DFT (PBEsol) gives tetragonal ordered PbS₀.₂₅Se₀.₇₅ (P4/mmm) (-3% axial strain in the [001] direction) a lattice constant a of 4.286 Å, a lattice constant c of 11.78 Å, a density of 8.428 g/cm³, a mean distance to the nearest neighbour of 2.927 Å, a shortest distance from Pb to its first shell of neighbours of 2.885 Å and a longest distance from Pb to its first shell of neighbours of 3.031 Å.